First-principles data

We ran GW (G₀W₀@HSE06) on AgHg2InTe4 (space group I-42m, no. 121) and found that its calculated smallest direct band-gap energy Eg,dir is 0.59 eV, its Z_VBM is 0.74 and its quasiparticle renormalization factor Z at the CBM is 0.76.
We ran hybrid DFT (HSE06) on MnTiV4O12 (space group C2, no. 5) and found that its calculated smallest direct band-gap energy Eg,dir is 2.23 eV.
When NASICON-type Na3Fe2(PO4)3 (space group C2/c, no. 15) is calculated with hybrid DFT (HSE06), the calculated smallest direct band-gap energy Eg,dir is 3.96 eV.
When C14H12MnN2O6 (space group P21/c, no. 14) is calculated with hybrid DFT (HSE06), the calculated smallest direct band-gap energy Eg,dir is 2.58 eV.
When Cu2NiF9 (space group C2) is calculated with hybrid DFT (HSE06), the calculated smallest direct band-gap energy Eg,dir is 3.25 eV.
When Cd2Sn2SbAs3 (space group C2, no. 5) is calculated with GW (G₀W₀@HSE06), the calculated smallest direct band-gap energy Eg,dir is 0.18 eV, the Z_VBM is 0.74 and the quasiparticle renormalization factor Z at the CBM is 0.76.
When BaAg2GeTeSe3 (space group P1, no. 1) is calculated with hybrid DFT (HSE06), the calculated smallest direct band-gap energy Eg,dir is 0.63 eV, the calculated energy gap including spin-orbit interaction is 0.64 eV and the calculated minimum direct band gap with spin-orbit coupling is 0.64 eV.
We ran hybrid DFT (HSE06) on Rb2BaPuF8 (space group I-4m2) and found that its calculated smallest direct band-gap energy Eg,dir is 3.95 eV.